{"compound": "monoclinic BiTeO4", "space_group": "#5", "method": "r2SCAN shifted to the HSE06 gap", "direct optical absorption onset E_onset at 1 μm⁻¹ [eV]": 3.95, "calculated excess of the optical onset over the energy gap [eV]": 0.21, "direct optical absorption onset E_onset at 10 μm⁻¹ [eV]": 4.24, "589 nm absorption coefficient due to k-conserving transitions [per μm]": 0.00, "limiting efficiency of a 0.5-micrometre-thick solar cell based on the direct absorption spectrum [%]": 0.1}